Simulation summary

crystal; symmetry; case; theory; remark; result
ScNi4Au; F-43m, No. 216; +3.6% axial strain in the [111] direction; rev-vdW-DF2; -; atomic volume 13.2 A^3/atom
KTaF6; R-3; -; r2SCAN; without LO-TO splitting; highest Γ-point phonon frequency 695 cm-1
TiGaAl2; I4/mmm; -; HSE06; -; Debye temperature from elastic wave velocities 589.3 K
CsGeBr3 (caesium germanium bromide); Pnma, No. 62; -; HSE06; -; formation energy per atom -1.20 eV per atom
VNiPt2; P4/mmm, No. 123; -; PBEsol+DMFT; -; "largest screened d-shell local moment in the paramagnetic phase 1.077 Bohr magnetons; largest instantaneous d-electron local moment 2.097 Bohr magnetons; quasiparticle mass enhancement factor m*/mb 1.912"
GaAl3As2PSb; Pm, No. 6; -; MACE-MPA-0 (machine-learned potential); -; "isotropic aggregate VP 5.390 km/s; transverse wave speed cT in a polycrystalline solid 2.869 km/s; Debye temperature from elastic wave velocities 330.2 K"
BaLiSi; P63/mmc, No. 194; -; HSE12s+SOC; doubtful: it relaxed to a cell whose proportions differ from the given one's by over 8%; calculated electronic band gap 0.00 eV
Zr4Mo; C2/m, No. 12; -; SOGGA; -; average DOS within approximately ±0.2 eV of the Fermi level 1.146 states/eV per atom